First-principles data

| crystal | space group | method | mass density [g/cc] | formation energy with respect to competing phases [meV atom⁻¹] | DOS at the Fermi level [per eV per atom] |
|---|---|---|---|---|---|
| dysprosium protactinium nickel boride DyPaNi$_{2}$B$_{8}$ | Imm2 | r2SCAN | 8.27 | 7 | 0.36 |